Computed values

Q: What does HSE06 give for a Ta substitutional on Ge in Ge4SeS3 (P-1, triclinic) (chemically ordered alloy, 2i site, 3 S neighbors, mean bond length 2.44 Å)?
A: The distance from the Ta atom to its nearest neighbour, S (charge 0) is 2.49 Å, the displacement of the Ta atom from the lattice site (charge 0) is 0.81 Å, the distance from the Ta atom to its nearest neighbour, S (charge -1) is 2.46 Å, the displacement of the Ta atom from the lattice site (charge -1) is 0.82 Å, the distance from the Ta atom to its nearest neighbour, S (charge -2) is 2.46 Å and the displacement of the Ta atom from the lattice site (charge -2) is 0.86 Å.